DFT results

Calculations on a neutral tungsten vacancy in a sheet of WS2 (36-site supercell) with PBEsol yield an EA of 5.41 eV.
Calculations on a nanosheet of BiTeI in P3m1, trigonal (3L) with LDA (remark: doubtful) yield an EA of 4.03 eV.